When Va_In⁰ in Ca3InN3 (space group P63/m, no. 176) (28-atom cell, from the pure elements) is calculated with PBEsol+D3(BJ) (remark: doubtful: it includes the strain energy of another functional's geometry), the ΔE_f is 3.97 eV.

We ran r2SCAN+rVV10 on Li_i⁰ in Cd2Hg3S3Se2 (space group Imm2, no. 44) (30-atom cell, from the pure elements) and found that its ΔE_f is -0.80 eV.

When a neutral Cu vacancy (site 2 of 2) in Ti4AgCu3Al4 (space group Amm2) (36-atom cell, from the pure elements) is calculated with DFT-PBEsol, the ΔE_f is 1.54 eV.

When La_Ag⁰ (4-fold site) in Ag3InLa2Zn4 (space group P-4m2, no. 115) (30-atom cell, from the pure elements) is calculated with DFT-r2SCAN, the ΔE_f is 0.77 eV.

When Ag_i⁰ in Ag3Ca5 (space group Fmmm, no. 69) (32-atom cell, Ag-rich) is calculated with r2SCAN+D3(BJ) (remark: doubtful: it includes the strain energy of another functional's geometry), the ΔE_f is 0.44 eV.

We ran PET-MAD-S 1.6 (machine-learned potential) on H_i⁰ in ordered Sn0.25Si0.25Ge0.5 (space group Amm2, no. 38) (32-atom cell, from the pure elements) and found that its ΔE_f is 1.21 eV.

When Va_Y⁰ in Co4MnY (space group F-43m, no. 216) (24-atom cell, from the pure elements) is calculated with DFT-PBEsol, the ΔE_f is 3.88 eV.

When Te_i⁰ in As2Te5 (space group C2/m, no. 12) (35-atom cell, Te-rich) is calculated with MACE-MPA-0 (machine-learned potential) (remark: doubtful: it includes the strain energy of another functional's geometry), the ΔE_f is 0.79 eV.

When Va_Se⁰ (site 1 of 3) in Hf3Se3Te5Zr (space group P3m1, no. 156) (48-atom cell, from the pure elements) is calculated with PET-OMAD-S (machine-learned potential) (remark: doubtful: it includes the strain energy of another functional's geometry), the ΔE_f is 3.88 eV.

We ran DFT-r2SCAN on a neutral Mo vacancy (site 2 of 4) in Mo4C3 (space group R3m) (28-atom cell, Mo-rich) and found that its ΔE_f is 2.03 eV.

When F_i⁰ in BiIn2Sb3Te9 (space group P1, no. 1) (30-atom cell, from the pure elements) is calculated with r2SCAN+D3(BJ), the ΔE_f is -2.34 eV.

When Va_Ir⁰ in BaGe6Ir4 (space group I-42m, no. 121) (33-atom cell, from the pure elements) is calculated with SevenNet-0 (machine-learned potential), the ΔE_f is 1.34 eV.